Pt(111) on MgO(001) (rock salt structure)
functional: r²SCAN+rVV10
interfacial spacing d: 2.54 Å

Ru$_{4}$Si$_{3}$ (001) (Pnma) on top of MnIr (112) (P4/mmm)
functional: r²SCAN+rVV10
separation work: 5.75 J m⁻²
shortest interatomic distance across the interface: 2.42 Å
Φ(Ru$_{4}$Si$_{3}$) − Φ(MnIr): 0.368 eV

1L Sb$_{2}$Te$_{3}$ on a Bi (0001) electrode
functional: r²SCAN+rVV10
unrelaxed work of separation W$_{sep}$: 0.316 J m⁻²
height of the monolayer above the substrate surface: 3.21 Å
contact work function: 3.97 eV
vacuum level change (sheet-covered minus bare surface): 0.247 eV

MgO$_{2}$H$_{2}$ (0001) (P$\bar{3}$m1)/Mg$_{2}$PN$_{3}$ (100) (Cmc2$_{1}$) heterojunction
functional: r²SCAN+rVV10 with HSE06 band edges
VBM of MgO$_{2}$H$_{2}$ relative to Mg$_{2}$PN$_{3}$: -3.04 eV
CBM of MgO$_{2}$H$_{2}$ relative to Mg$_{2}$PN$_{3}$: -1.64 eV

Pb$_{2}$ZrTiO$_{6}$ (110) (I4mm) [perovskite (100)]/LaN (100) (Fm$\bar{3}$m) heterojunction
functional: r²SCAN+rVV10 with HSE06 band edges
VBM of Pb$_{2}$ZrTiO$_{6}$ relative to LaN: -1.62 eV

Cr (110) bonded to X2 oxyorthosilicate-type Y$_{2}$SiO$_{5}$ (001)
functional: r²SCAN+rVV10
interfacial spacing d: 1.26 Å

Nb (110) (Im$\bar{3}$m) on top of BaTiSi$_{3}$O$_{9}$ (0001) (P$\bar{6}$c2)
functional: r²SCAN+rVV10
shortest interatomic distance across the interface: 2.12 Å
interface dipole potential: -0.212 eV

SrTl–HfO$_{2}$ interface
functional: DFT-r2SCAN
remark: a learned potential made the glass
vacuum work function of the electrode cleaved from the insulator: 2.57 eV
unrelaxed work of separation: 2.07 J m⁻²

Y6Cu2In (Immm)
functional: DFT-r2SCAN
magnetic moment per atom: 0.05 μB per atom

MoTe$_{2}$ (001) (P2$_{1}$/m) on top of WN (0001) (P$\bar{6}$m2)
functional: r²SCAN+rVV10
separation work: 1.86 J m⁻²
shortest interatomic distance across the interface: 2.59 Å
Φ(MoTe$_{2}$) − Φ(WN): -0.435 eV

P21/c La2SiO5(10-1) on Pc Ag2ZnSiS4(010)
functional: r²SCAN+rVV10
separation work: 0.556 J m⁻²
shortest interatomic distance across the interface: 1.92 Å
interface dipole potential: -0.881 eV

Ga$_{3}$Y–ZrO$_{2}$ interface
functional: DFT-r2SCAN
remark: a learned potential made the glass
vacuum work function of the electrode cleaved from the insulator: 3.11 eV
unrelaxed work of separation: 1.89 J m⁻²